Task: estimate the DFT (r2SCAN) result for CsNaCdO2 (space group I-4m2).
Answer: hole mass in the heaviest direction 5.20 mₑ, density-of-states mass of the holes 9.23 mₑ, holes' distance to the next band at their edge 0.33 eV and holes' least distance to the next band, among the states near their edge 0.10 eV

Task: estimate the DFT (r2SCAN) result for Ta₂CS (space group P6₃/mmc).
Answer: computed band gap 0.00 eV

Q: What does r²SCAN+rVV10 give for antimony selenobromide (space group P3m1)?
A: The net magnetic moment is 0.00 μB/atom.

Q: What does DFT (r2SCAN) give for sodium magnesium phosphate (space group Pnma)?
A: The electronic permittivity is 2.48.